Simulation summary

r2SCAN+rVV10 predicts that dicobalt hexacarbonyl tert-butylacetylene adsorbed on bare monoclinic HfO2(-111) (associative (non-dissociative) adsorption at 0.76 nm⁻²) (remark: at best metastable, as a reacted form is lower in r2SCAN+rVV10) has a length of the shortest adsorbate-to-surface O-Hf bond of 2.20 Å, a length of the shortest adsorbate-to-surface C-O bond of 1.32 Å, a largest-magnitude change in Co-C bond length on adsorption (signed) of 0.138 Å, a largest-magnitude change in C-O bond length on adsorption (signed) of 0.131 Å and a largest Δd(Co-Co) on adsorption of 0.025 Å.